Simulation summary

According to r2SCAN, Ga2In2AsSb3 [R-3m] (lattice fixed to that of In2Ga2PSb3) has an average distance from each atom to its closest neighbor of 2.809 angstrom and an average of the 6 shortest interatomic distances from the As site of 2.802 angstrom. At the r2SCAN level, Al4Ga3InN2P6 [Cm] (shear strain of +2.4% between the [100] and [010] directions) shows an average distance from each atom to its closest neighbor of 2.235 angstrom, a shortest center-to-vertex distance in the Al coordination polyhedron of 2.312 angstrom and a first-shell Al bond distance (max.) of 2.372 angstrom. According to r²SCAN+rVV10, Ge8SiC7 [P3m1] (under biaxial strain of +1.6% in the (0001) plane, other dimensions fixed) has an average distance from each atom to its closest neighbor of 1.897 angstrom, a shortest center-to-vertex distance in the C coordination polyhedron of 1.569 angstrom and a first-shell C bond distance (max.) of 1.975 angstrom. At the r2SCAN level, FeRuZn6 [Cmcm] (+1.5% shear strain between [010] and [001]) shows an average distance from each atom to its closest neighbor of 2.600 angstrom, a shortest center-to-vertex distance in the Zn coordination polyhedron of 2.570 angstrom and a first-shell Zn bond distance (max.) of 2.784 angstrom. According to HSE06, Lu2ZnPtO6 [C2/m] (on the lattice of La2ZnPtO6) has an average distance from each atom to its closest neighbor of 2.092 angstrom and an average of the 5 shortest interatomic distances from the Lu site of 2.282 angstrom. At the r2SCAN level, NiRu3 [Pmm2] (under biaxial strain of +1.5% in the (001) plane, other dimensions fixed) shows an average distance from each atom to its closest neighbor of 2.605 angstrom, a shortest center-to-vertex distance in the Ni coordination polyhedron of 2.594 angstrom and a first-shell Ni bond distance (max.) of 2.735 angstrom. According to PBEsol, CoFeC [P2/m] (↑↓↑↓ spin order) has an average distance from each atom to its closest neighbor of 1.884 angstrom. According to r²SCAN+D3(BJ), Hf3S2Se2Te2 [P3m1] (+1.8% shear strain between [1-100] and [0001]) has an average distance from each atom to its closest neighbor of 2.652 angstrom, a shortest center-to-vertex distance in the Hf coordination polyhedron of 2.529 angstrom and a first-shell Hf bond distance (max.) of 2.866 angstrom. According to r2SCAN, Al2Zr [P6222] (lattice fixed to that of ZrSi2) has an average distance from each atom to its closest neighbor of 2.704 angstrom and an average of the 14 shortest interatomic distances from the Al site of 2.987 angstrom. At the r2SCAN level, Cu2Cd2SSe3 [Cmmm] (on the lattice of Cu2Ge2SSe3) shows an average distance from each atom to its closest neighbor of 2.568 angstrom and an average of the 6 shortest interatomic distances from the Cd site of 2.639 angstrom. At the HSE06+D3 level, PdN2F14 [I4/m] (+4.5% biaxial strain in the (001) plane, other dimensions held) shows an average distance from each atom to its closest neighbor of 1.560 angstrom, a shortest center-to-vertex distance in the Pd coordination polyhedron of 1.910 angstrom and a first-shell Pd bond distance (max.) of 1.917 angstrom. At the PBEsol level, Al2Ni [Fm-3m] (lattice fixed to that of PdAl2) shows an average distance from each atom to its closest neighbor of 2.552 angstrom and an average of the 8 shortest interatomic distances from the Ni site of 2.552 angstrom. According to PBEsol, Bi2InSe4 [Pbam] (lattice fixed to that of InBi2S4) has an average distance from each atom to its closest neighbor of 2.727 angstrom and a mean first-shell distance at the Se site of 2.808 angstrom. At the r2SCAN level, Ir7Zr4Ge6 [Im-3m] (lattice fixed to that of Zr4Co7Ge6) shows an average distance from each atom to its closest neighbor of 2.516 angstrom and a mean first-shell distance at the Ir site of 2.452 angstrom. According to PBEsol, PtCo3Fe2 [P-3m1] (under uniaxial strain of +2.4% in the [0001] direction, other dimensions fixed) has an average distance from each atom to its closest neighbor of 2.420 angstrom, a shortest center-to-vertex distance in the Co coordination polyhedron of 2.362 angstrom and a first-shell Co bond distance (max.) of 2.728 angstrom. At the r2SCAN level, InCa2 [Pnma] (under biaxial strain of +2% in the (001) plane, other dimensions fixed) shows an average distance from each atom to its closest neighbor of 3.290 angstrom, a shortest center-to-vertex distance in the Ca coordination polyhedron of 3.235 angstrom and a first-shell Ca bond distance (max.) of 4.146 angstrom. According to PBEsol, Na2LiFeH6 [P-3m1] (spins 120° spiral) has an average distance from each atom to its closest neighbor of 1.783 angstrom. According to r2SCAN, Ti8CoIr [P21/m] (+1.5% shear strain between [001] and [100]) has an average distance from each atom to its closest neighbor of 2.618 angstrom, a shortest center-to-vertex distance in the Co coordination polyhedron of 2.569 angstrom and a first-shell Co bond distance (max.) of 2.586 angstrom. At the r2SCAN level, Co2Mg4YSr [Amm2] (lattice fixed to that of SrYMg4Pt2) shows an average distance from each atom to its closest neighbor of 2.806 angstrom and an average of the 9 shortest interatomic distances from the Co site of 2.873 angstrom. At the HSE06+D3 level, CTe2 [Pbcn] (under biaxial strain of +2.4% in the (001) plane, other dimensions fixed) shows an average distance from each atom to its closest neighbor of 1.896 angstrom, a shortest center-to-vertex distance in the Te coordination polyhedron of 1.896 angstrom and a first-shell Te bond distance (max.) of 1.896 angstrom. At the HSE06 level, chalcopyrite AlAgTe2 (under biaxial strain of +3% in the (100) plane, other dimensions fixed) shows an average distance from each atom to its closest neighbor of 2.722 angstrom, a shortest center-to-vertex distance in the Al coordination polyhedron of 2.671 angstrom and a first-shell Al bond distance (max.) of 2.676 angstrom. According to PBEsol, PdCo4Fe3 [Pm] (under biaxial strain of +1.5% in the (001) plane, other dimensions fixed) has an average distance from each atom to its closest neighbor of 2.427 angstrom, a shortest center-to-vertex distance in the Pd coordination polyhedron of 2.558 angstrom and a first-shell Pd bond distance (max.) of 3.032 angstrom. At the r2SCAN level, BaSiO3 [P212121] (+2.4% biaxial strain in the (001) plane, other dimensions held) shows an average distance from each atom to its closest neighbor of 1.824 angstrom, a shortest center-to-vertex distance in the Ba coordination polyhedron of 2.629 angstrom and a first-shell Ba bond distance (max.) of 3.054 angstrom. At the HSE06 level, Ti4Bi2NaCsO12 [Amm2] (under biaxial strain of -1.5% in the (001) plane, other dimensions fixed) shows an average distance from each atom to its closest neighbor of 1.952 angstrom, a shortest center-to-vertex distance in the Na coordination polyhedron of 2.434 angstrom and a first-shell Na bond distance (max.) of 2.585 angstrom.